Simulation summary

crystal & symmetry & case & functional & remark & result & measured \\
\hline
cubic spinel CoV2O4 & - & neutral lithium interstitial, 28-atom host supercell & PBEsol & doubtful & largest displacement magnitude among host-lattice atoms 0.361 angstrom & - \\
filled skutterudite LaFe4Sb12 & - & neutral boron interstitial, 34-atom host supercell & PBE & - & DOS within ~0.4 eV of E_F 0.259 states/eV per atom; near-E_F spin polarization 9.00 % & - \\
lead cadmium tin telluride PbCdSnTe3 & P3m1, trigonal & (11-20) face, 8.8 Å thick & AM05 & - & VBM depth below vacuum 4.6 eV & - \\
Zn2SSe & P-4m2 & - & PBE & - & a-axis length 3.950 angstrom; lattice parameter c 5.587 angstrom & - \\
ordered MoS1.25Se0.75 & Pm, monoclinic & neutral antisite selenium on the sulfur sublattice (site 4 of 5), 24-atom simulation cell, with respect to the elemental phases & PET-MAD-S 1.6+D3(BJ) (machine-learned potential) & - & defect formation energy 0.5 eV & - \\
Nb2O5 & Pmmn & (010) surface, 6.4 Å film & PBE & doubtful: it includes the strain energy of another functional's geometry & surface formation energy 0.5 J m-2 & - \\
Sc-Ta-Fe-Co compound ScTaFeCo & P4mm, tetragonal & neutral scandium monovacancy, 32-atom host supercell & r2SCAN & - & DOS within ~0.4 eV of E_F 0.551 states/eV per atom; near-E_F spin polarization 32.95 %; total magnetization of the cell 7.064 μ_B; maximum site-projected spin moment 1.236 μ_B & - \\
WMo3N2 & Imm2 & (010) surface, 6.4 Å film & PBE & - & vacuum work function 3.9 eV & - \\
indium gallium aluminum arsenide In2Ga2AlAs5 & R3m, rhombohedral & (11-20) face, 8.4 Å thick & LDA & - & calculated E_gap 1.1 eV & - \\
TaNbCTe & Imm2 & (100) surface, 6.4 Å film & vdW-DF-cx & - & DOS within ~0.2 eV of E_F 0.527 states/eV per atom & - \\
ordered Ba0.5Sr0.5O (110) surface & P4/mmm, tetragonal & 8.0 Å thick & revPBE & - & VBM depth below vacuum 2.3 eV & - \\
WMoS2Te2 & P-6m2 & neutral Mo vacancy, 24-atom cell & LDA & - & calculated HOMO-LUMO gap 0.000 eV & - \\
O3-type NaCrS2 & R-3m & (11-20) surface, 7.1 Å film & LAK & - & maximum site-projected spin moment 3.101 μ_B & - \\
lanthanum lutetium aluminum oxide LaLuAl2O6 & I-42m, tetragonal & - & PBE & - & transverse wave speed c_T in a polycrystalline solid 4.022 km/s; elastic-constant Debye temperature T_D 603.7 K & - \\
elpasolite Cs2NaYF6 & Fm-3m & neutral H interstitial, 30-atom cell & PBE & - & largest displacement magnitude among host-lattice atoms 1.056 angstrom & - \\
TaTiCN & P4/mmm, tetragonal & - & WC & - & DOS within ~0.4 eV of E_F 0.365 states/eV per atom & - \\
LiNO3 & R-3c, rhombohedral & - & LDA & - & a-axis length 4.590 angstrom; lattice parameter c 14.32 angstrom; D_calc 2.629 g/cc; average nearest-neighbor distance 1.409 angstrom; mean nearest-neighbour (NN) separation for oxygen 1.244 angstrom & a = 4.692, c = 15.206 Å (calcite type (NaNO3 structure), hexagonal cell, 293 K), density 2.38 g/cm³ (hexagonal) \\
pyrite-type NiS2 & - & tin incorporated on the nickel sublattice, 25% Sn-doped & PBEsol & - & a-axis length 5.746 angstrom; average distance from the dopant site to its 6 nearest neighbors 2.690 angstrom; ΔV_atom/V_atom 12.72 % & - \\
sodium copper oxide NaCuO2 & C2/m, monoclinic & - & PBE0 & - & calculated E_gap 3.2 eV & - \\
GeSi7 & R3 & - & PBEsol & - & a-axis length 9.392 angstrom; lattice parameter c 5.745 angstrom; D_calc 3.056 g/cc; average nearest-neighbor distance 2.351 angstrom; Ge–neighbour distance averaged over the 4 closest atoms 2.413 angstrom & - \\
Pb4SnS2Te3 (11-20) surface & R-3m, rhombohedral & 4.4 Å thick & PBEsol & - & surface formation energy 0.2 J m-2 & - \\
BiSbTe3 & P21/m & - & PBE+D3(BJ) & - & avg. interlayer spacing 10.04 angstrom & - \\
zinc-blende InN (110) surface & - & 7.1 Å thick & PBE & - & CBM depth below vacuum 4.7 eV & InN (P63mc): electron affinity 5.8 eV \\
antifluorite Rb2S (111) surface & Fm-3m, cubic & 4.5 Å thick & PBE & - & surface formation energy 0.1 J m-2 & - \\